First-principles data

1. gaseous MoOS, name: oxosulfidomolybdenum: binary-encounter-Bethe (BEB) theory on Hartree-Fock orbitals with an ωB97M-V threshold (remark: not checked against measurements; Hartree-Fock's electronic state may differ from DFT's) total electron-impact ionization cross section at 10 eV 0.294 Å², total electron-impact ionization cross section at 12 eV 0.824 Å², total electron-impact ionization cross section at 15 eV 2.09 Å², total electron-impact ionization cross section at 20 eV 4.30 Å², total electron-impact ionization cross section at 30 eV 7.04 Å², total electron-impact ionization cross section at 50 eV 9.08 Å²
2. gaseous AlCpMe2: PBE0-D3(BJ) shortest Al-C distance (centre to ligand) 1.966 Å, longest Al-C distance (centre to ligand) 2.357 Å, intrinsic atomic orbital charge on the central Al 1.17 e, Bader charge on the central Al 2.33 e
3. Ru(10-15): SiHSiH* → 2 SiH*: rev-vdW-DF2 (remark: this method missed its lab check; an adsorbate has partly split) activation barrier from the adsorbed reactant 0.86 eV
4. adsorbed HI on Co/Si-terminated CoSi(100): detailed balance with unit sticking on RPBE//rev-vdW-DF2 (remark: the same calculation in rev-vdW-DF2 missed its lab check on binding energies) log10 of the desorption rate constant in s⁻¹ (200 °C) 12.6, log10 of the desorption rate constant in s⁻¹ (300 °C) 12.9, log10 of the desorption rate constant in s⁻¹ (400 °C) 13.1
5. fluorinated monoclinic HfO2(-111), with 18.3 F per nm², ligand transfer F* + AlCl(CH3)2 → Cl* + AlF(CH3)2, which hands Cl to a top Hf atom (originally bonded to 5 F and 3 O), 1.31 nm² cell: r2SCAN+rVV10 (remark: the ligand ends on another atom; the starting site has a lower form; the surface is metastable, as it has a lower form) Cl-Hf distance in the product between the atoms that were meant to bond 4.23 Å
6. bimolecular oxidative-addition reaction between PtCl2(CO)(g) and SiH2Cl2(g) producing Pt(SiH2Cl)Cl3(CO)(g): ωB97X-D3(BJ) transition-state entropy at 298 K and 1 bar (relative to the separated reactants, singlet path) -179.0 J/(mol K), zero-point contribution to the transition-state enthalpy (relative to the separated reactants, singlet path) 3.0 kJ/mol
7. h-BN [P63/mmc], vacancy of B next to interstitial H, at the measured lattice, charge 0, spin 1, about C2v symmetry, nucleus: N with 3 B at 1.44 to 1.45 Å, 2.36 Å from the atom with the most spin, mean of 2 alike, the higher in isotropic coupling's size of 2 such: r2SCAN on HSE06 geometries net spin on the atom (in its Voronoi cell) 0.051 electrons
8. clean TiN(100) surface, RuO4 adsorbed on a full inhibitor layer of pivalic acid (bound by tBuCOOH → C5H9O2* + ½ H2; 3.9 per nm²), less one molecule per cell,, slab cell with a surface area of 1.78 nm²: r2SCAN+rVV10 (remark: its electronic state is in doubt) shortest distance from the molecule's O to the surface's Ti 1.78 Å, height of the precursor's Ru above the undisturbed layer's top heavy atom -1.5 Å, net Bader charge of the adsorbed molecule -1.67 e
9. CTa2 [#164], H interstitial, at 1 bar H2, assuming no compound formation: r2SCAN+rVV10 on rescaled r2SCAN geometries (remark: not checked against measurements; beyond the dilute limit, so only a formal value) log10 of the solubility in H atoms per host atom (100 °C) -1.0
10. Ni-site S at the (101) twin boundary in NiSi (MnP structure type), solute coverage of one atom per 1.01 nm²: r2SCAN (remark: not checked against measurements; the fracture surfaces are metastable) Rice-Wang change in the work of separation per solute atom (negative if embrittling) (solute left where the cleavage finds it) -2.39 eV, change in the work of separation per area (solute left where the cleavage finds it) -0.38 J/m², free-surface segregation energy from a substitutional site in bulk NiSi (negative if bound) (solute left where the cleavage finds it) -4.23 eV
11. bare CoSi2(111), ending in a Si-Co-Si trilayer, Al atom (bonded to 3 C, and to Si and Co of the surface) of intact adsorbed AlMe3, coverage 0.91 per nm²: PBEsol ΔSCF on r2SCAN+rVV10 geometries (remark: its lab check passed, but had no case like this; its calibration, in a metal, may not carry over; at best metastable, as a reacted form is lower) core-level Al 2p3/2 binding energy (from the Fermi level, calibrated to one measured line) 72.54 eV
12. the gas-phase dissociative ionization e⁻ + Si(SiH3)Cl → SiCl⁺ + SiH3 + 2 e⁻: CCSD(T)//ωB97X-D3(BJ) (remark: not checked against measurements) thermochemical threshold energy at 0 K 9.72 eV
13. pair of neutral N and Pb atoms in vacuum, collision: head-on, energy: CM frame, electronic state: lowest found: scalar-relativistic MP2 (remark: not checked against measurements) distance of closest approach (at 1000 eV) 0.4874 Å, distance of closest approach (at 3000 eV) 0.325 Å
14. free-standing Al2O3(001) (θ parent phase, C2/m, thickness of 6 cation layers), orientation referred to a 11.8 Å × 2.9 Å × 5.6 Å cell, 2×1 periodic cell, after adsorption of 1 H2O per 34 Å² on each face: r2SCAN+rVV10 (remark: not checked against measurements; sensitive to the arrangement of H) magnitude of the difference between its faces' vacuum levels 0.00 eV, change in ionisation energy from the bare film (from the bulk band edge, mean of both faces) -1.15 eV
15. methylated amorphous SiO2 (a model of SiOCH), with 2.8 Si-CH3 and 1.4 OH per nm², carrying the product of O-H* + Ru(EtCp)(dmpd) → O-Ru(EtCp)* + Hdmpd, reaction Ru(EtCp)* + H2 → RuH(EtCp)* + H* (with that H on an atom that held the fragment), slab cell with a surface area of 1.45 nm²: r2SCAN+rVV10 (remark: one patch of a glass that a learned potential made; the precursor's own reaction is doubtful; the slab may have a lower form) Bader charge of the reacting O atom at the transition state -1.46 e, Bader charge of the reacting Ru atom at the transition state 0.69 e
16. Mo [Im-3m], step along [0-11] (that of faces tilted towards (100)) on the (211) surface, unreconstructed, one layer high, from the vicinal (311) surface with terraces 7.2 Å wide: LDA on rescaled PBEsol geometries (remark: the same calculation in r2SCAN+rVV10 missed its lab check; depends on the convention for the terraces' area, here their perpendicular projection) step formation energy per period 456 meV, step formation energy per length 103.6 meV/Å